Computed values

With r2SCAN+U, we obtain for tetragonal GeV₃O₉ (space group P42₁2) a B_0 of 29 GPa.

Calculations on tetragonal Ti₄WN₄ (space group I4/m) with r2SCAN meta-GGA yield a B_0 of 287 GPa.

With r2SCAN meta-GGA, we obtain for monoclinic Mn₃Pd₇ (space group C2/m) a B_0 of 157 GPa.

Calculations on ScAsS (space group P21/m) with r2SCAN meta-GGA yield a B_0 of 96 GPa.